DFT results

| formula | symmetry | theory | ΔHf [eV per atom] |
|---|---|---|---|
| KInSTe | Pmm2 | PBEsol | -0.67 |